Simulation summary

Calculations on substitutional Si on the Sb site (Si_Sb) (site 3 of 3) in monoclinic AlAs4Ga6Sb3 (Cm, no. 8) (1 out of 9) with DFT-LDA (remark: doubtful: it includes the strain energy of another functional's geometry) yield a substitution energy of 0.51 eV.